With LDA, we obtain for the (001) surface of NpB12 (space group Fm-3m) (7.4 Å film) (remark: doubtful: it includes the strain energy of another functional's geometry) a specific surface energy of 4.20 J m⁻². With r²SCAN, we obtain for the (110) facet of ZnAgSc₄ (space group No. 123) (9.2 Å slab) a specific surface energy of 1.16 J m⁻². With GGA-PBEsol, we obtain for the (112̄0) facet of GaZr₂C (space group No. 160) (9.9 Å slab) a specific surface energy of 1.99 J m⁻². With r2SCAN+SOC, we obtain for the (110) facet of Zn₅Zr₄Hf (space group No. 123) (9.3 Å slab) (remark: doubtful: it includes the strain energy of another functional's geometry) a specific surface energy of 1.86 J m⁻². Calculations on the (010) facet of TlHClBr (space group No. 8) (7.5 Å slab) with r²SCAN (remark: doubtful: it includes the strain energy of another functional's geometry) yield a specific surface energy of 0.08 J m⁻². Calculations on the (100) facet of PdRuO₄ (space group No. 65) (9.5 Å slab) with SevenNet-0 (machine-learned potential) yield a specific surface energy of 1.18 J m⁻². With HSE, we obtain for the (001) facet of Ni₅Pt₂ (space group No. 12) (17.0 Å slab) (remark: doubtful: it includes the strain energy of another functional's geometry) a specific surface energy of 1.76 J m⁻². With HSEsol, we obtain for the (100) facet of Nb₂Ti₄CN₅ (space group No. 12) (13.6 Å slab) (remark: doubtful: it includes the strain energy of another functional's geometry) a specific surface energy of 2.87 J m⁻². Calculations on the (110) facet of SnCuBa (space group No. 12) (8.3 Å slab) with GGA-PBEsol yield a specific surface energy of 0.88 J m⁻². With PET-OMAD-S (machine-learned potential), we obtain for the (112̄0) facet of Ga₂Au₂HfBa (space group No. 187) (4.4 Å slab) a specific surface energy of 1.11 J m⁻². With LDA, we obtain for the (100) surface of SrMgPt2Zn (space group I-4m2) (4.2 Å film) (remark: doubtful: it includes the strain energy of another functional's geometry) a specific surface energy of 1.31 J m⁻². Calculations on the (100) facet of Ni₆PdPt₂ (space group No. 136) (3.8 Å slab) with PBEsol+SOC yield a specific surface energy of 2.54 J m⁻². With N12, we obtain for the (010) facet of LiC₂HO₂ (space group No. 2) (9.4 Å slab) a specific surface energy of 0.26 J m⁻². Calculations on the (101̄0) facet of In₆Y₂La (space group No. 191) (22.1 Å slab) with LDA (remark: doubtful: it includes the strain energy of another functional's geometry) yield a specific surface energy of 0.90 J m⁻². With MACE-MPA-0 (machine-learned potential), we obtain for the (100) facet of BiTeS₂O (space group No. 129) (11.8 Å slab) a specific surface energy of 0.24 J m⁻². Calculations on the (111) facet of SnFe₃ (space group No. 221) (6.5 Å slab) with TM (remark: doubtful: it includes the strain energy of another functional's geometry) yield a specific surface energy of 1.74 J m⁻². With GGA-PBEsol, we obtain for the (010) facet of Sr₄BaO₅ (space group No. 12) (3.7 Å slab) a specific surface energy of 0.82 J m⁻². Calculations on the (001) facet of Zr₃As₂ (space group No. 62) (10.1 Å slab) with r²SCAN yield a specific surface energy of 1.85 J m⁻². With GGA-PBEsol, we obtain for the (100) surface of HfTaC2 (space group P4/nmm) (8.0 Å film) a specific surface energy of 3.65 J m⁻². Calculations on the (110) surface of Zr3RhN (space group Cmcm) (9.4 Å film) with r²SCAN yield a specific surface energy of 2.07 J m⁻². Calculations on the (112̄0) facet of Ni₄MgP₂ (space group No. 166) (9.4 Å slab) with GGA-PBEsol yield a specific surface energy of 1.62 J m⁻². With HSE, we obtain for the (001) surface of TaNb4Se2S2 (space group C2/m) (6.9 Å film) (remark: doubtful: it includes the strain energy of another functional's geometry) a specific surface energy of 0.85 J m⁻². Calculations on the (001) surface of Ti2GeO6 (space group P42/mnm) (4.4 Å film) with r²SCAN yield a specific surface energy of 2.41 J m⁻². With r²SCAN, we obtain for the (100) facet of Y₄CSn₂ (space group No. 139) (11.8 Å slab) a specific surface energy of 1.22 J m⁻².